Nb3Sb2Te5 in I-43m, lead at the antimony position, 1 in 8 / r²SCAN / total spin magnetic moment of the cell 1 μ_B / maximum atom-resolved spin moment 0.198 μ_B
Ca2SiGeO6 in Fm-3m / LDA / mh* (harmonic average over directions) 0.870 m0 / VRH shear modulus G 151.4 GPa / isotropic Young's modulus in the Voigt–Reuss–Hill (VRH) scheme 372.3 GPa / highest zone-center phonon frequency of the computed cell 926.7 cm⁻¹ / Voigt-Reuss-Hill Poisson ratio ν_VRH 0.229 / longitudinal sound velocity vl (polycrystalline) 9.427 km s⁻¹
FeWNb14 in P4/mmm, neutral niobium monovacancy (site 2 of 5), 32-atom cell / HSE / electronic DOS in a window of about ±0.4 eV centered on the Fermi energy 0.830 states/eV per atom
zirconium(IV) telluride in C2/m, (010) face, 5.8 Å film / HSE / computed band-gap energy 0.00 eV
In3Pd2Hf3 in P-62m / PBEsol+DMFT / largest local d moment surviving at long times in the paramagnet 0.026 μ_B / highest instantaneous on-site magnetic moment of the d electrons 0.835 μ_B / effective mass enhancement 1.007
Sn2HfF8 in C2/m, sheet, 2 layers / MS-PBEl / ionization potential (IP) 6.50 eV
Ga4CuPt3Ca2 in P-4m2, gold at the copper position, 1 in 4 / GGA-PBEsol / electronic DOS in a window of about ±0.4 eV centered on the Fermi energy 0.477 states/eV per atom
Pd3Se2 in R3, phosphorus at the selenium position, 1 in 14 / optB88-vdW / electronic DOS in a window of about ±0.4 eV centered on the Fermi energy 0.422 states/eV per atom
Mg4SeTe3 in R3m, arsenic at the selenium position, 1 in 4 / AM05 / total spin magnetic moment of the cell 1 μ_B / maximum atom-resolved spin moment 0.506 μ_B
Rh3Ir2 in P21/m, (010) face, 5.7 Å film / HISS+SOC (remark: doubtful: it includes the strain energy of another functional's geometry) / surface energy σ 3.08 J m-2
VPtS2Se2 in C2/m / r²SCAN / magnetization M 0.19 Bohr magnetons per atom
InAgMgSe3 in Cm, (010) face, 4.2 Å film / GGA-PBEsol / ionization potential (IP) 5.66 eV
Mn7CdO12 in Im-3, neutral Mn vacancy (4-fold site), 40-atom cell, from the pure elements / N12 (remark: doubtful: it includes the strain energy of another functional's geometry) / defect formation enthalpy ΔHf 2.81 eV
Zr2Co2Au in P4/mbm, (100) surface, 3.4 Å film / HSE03 / magnetization M 0.23 Bohr magnetons per atom
Ni2Fe2Mn in P4/mmm, chromium at the iron position (next to 4 Fe, 4 Mn and 4 Ni), 12.5% Cr / LDA (remark: doubtful) / electronic DOS in a window of about ±0.4 eV centered on the Fermi energy 1.382 states/eV per atom / spin polarization P close to the Fermi level -11.87 % / total spin magnetic moment of the cell 29.76 μ_B / maximum atom-resolved spin moment 2.709 μ_B
CdInBr3 in Pnma / revPBE0 / computed widest band gap in the vicinity of the Fermi level 3.769 eV / computed HOMO-LUMO energy gap ΔEHL 3.769 eV
Mn2SrF6 in C2/m / GGA-PBEsol (remark: not the ground state) / lowest ω_opt(Γ) (< 0 if imaginary) 65.30 cm⁻¹
thortveitite-type scandium pyrosilicate, gadolinium at the scandium position, 1 in 8 / PBEsol+SOC / total spin magnetic moment of the cell 6.955 μ_B / maximum atom-resolved spin moment 6.742 μ_B / magnitude of the largest atomic orbital magnetic moment 0.015 μ_B
AlIn2ScN4 in Amm2, magnesium at the scandium position, 1 in 4 / MACE-MPA-0 (machine-learned potential) / substitution energy 2.22 eV
Pd2PtY3Mg3 in P31m / r²SCAN / electronic DOS in a window of about ±0.4 eV centered on the Fermi energy 0.690 states/eV per atom
VZrHfS6, tantalum at the vanadium position in a sheet, 1 in 4 / HSEsol (remark: doubtful: this k-mesh is coarse for a metal) / work function 6.14 eV
YZrBi in I4/mmm, (100) surface, 8.5 Å film / r²SCAN / work function 3.66 eV
Cd3STe2 in P3m1, (11-20) face, 8.9 Å film / r2SCAN+D3(BJ)-ATM / surface energy σ 0.33 J m-2
RaLi2GeTe2Se2 in Fmm2 / PET-MAD-S 1.6 (machine-learned potential) / VRH shear modulus G 10.59 GPa / isotropic Young's modulus in the Voigt–Reuss–Hill (VRH) scheme 28.22 GPa / highest zone-center phonon frequency of the computed cell 320.0 cm⁻¹ / energy relative to the composition-weighted average of Li2RaGeSe4 and Li2RaGeTe4 in their I-42m forms 15.23 meV/atom / Voigt-Reuss-Hill Poisson ratio ν_VRH 0.332 / longitudinal sound velocity vl (polycrystalline) 2.920 km s⁻¹